Q: What does r2SCAN give for Co$_{3}$Fe (Pm-3m, no. 221)?
A: The magnetic moment at the Fe site is 2.92 μB and the magnetic moment at the Co site is 1.90 μB.

Q: What does r2SCAN give for Np$_{2}$NaF$_{8}$ (C2/m, no. 12)?
A: The magnetic moment at the Np site is 3.00 μB.

Q: What does r2SCAN give for Rb5ThO5 (C2/m)?
A: The magnetic moment at the Th site is 0.06 μB.

Task: estimate the r²SCAN+rVV10 result for C$_{4}$H$_{6}$Cl$_{2}$CuN$_{2}$O$_{2}$ (Pc, no. 7).
Answer: magnetic moment at the Cu site 0.62 μB

Q: What does r2SCAN give for U$_{2}$ScLi$_{3}$S$_{6}$ (C2/m, no. 12)?
A: The magnetic moment at the Sc site is 0.15 μB and the magnetic moment at the U site is 2.46 μB.

Q: What does r2SCAN give for Pd$_{4}$VTi$_{5}$ (P4/mmm, no. 123)?
A: The magnetic moment at the V site is 0.08 μB.

Q: What does r²SCAN+rVV10 give for NaLi2NpI6 (R3)?
A: The magnetic moment at the Np site is 3.84 μB.

Q: What does r2SCAN give for Fe5Co2 (I4/mmm)?
A: The magnetic moment at the Co site is 2.01 μB.

Q: What does r²SCAN+rVV10 give for Li3PuCl7 (Cm)?
A: The magnetic moment at the Pu site is 3.87 μB.

Task: estimate the r²SCAN+rVV10 result for EuBaAsI (R3m, no. 160).
Answer: magnetic moment at the Eu site 6.85 μB and magnetic moment at the As site -0.06 μB

Q: What does r2SCAN give for PuTlO (P4/nmm, no. 129)?
A: The magnetic moment at the Pu site is 4.36 μB and the magnetic moment at the O site is -0.05 μB.

Task: estimate the r2SCAN result for InPtSr$_{2}$O$_{6}$ (P2$_{1}$/c, no. 14).
Answer: magnetic moment at the Pt site 0.32 μB

Task: estimate the r²SCAN+U result for WFr$_{3}$F$_{8}$ (I-42m, no. 121).
Answer: magnetic moment at the W site 0.51 μB

Task: estimate the r2SCAN result for Rh$_{2}$PdCdO$_{6}$ (Cmmm, no. 65).
Answer: magnetic moment at the Pd site -0.04 μB and magnetic moment at the Rh site 0.41 μB

Q: What does r2SCAN give for PdCo$_{3}$ (P-6m2, no. 187)?
A: The magnetic moment at the Pd site is 0.31 μB.

Task: estimate the r2SCAN result for Ni5Ir (Cm).
Answer: magnetic moment at the Ir site 0.60 μB